DFT results

When Pt2Rh3Al5 (P4/mmm) is calculated with r2SCAN, the cell volume per atom is 13.7 Å3/atom.